DFT results

- KSc$_{2}$NbO$_{6}$ (space group C2/m, #12): HSE06 average distance from the Sc site to its first coordination shell 2.274 Å